DFT results

DFT-r2SCAN gives rhombohedral Hf₆ON (R-3) a density of states at the Fermi energy including spin-orbit interaction of 0.37 per eV per atom and a cohesive energy per atom with spin-orbit coupling (SOC) of 6.72 eV atom⁻¹.

DFT-r2SCAN gives monoclinic Zr₄Rh₃Pt (Pm) a density of states at the Fermi energy including spin-orbit interaction of 0.75 per eV per atom and a cohesive energy per atom with spin-orbit coupling (SOC) of 6.35 eV atom⁻¹.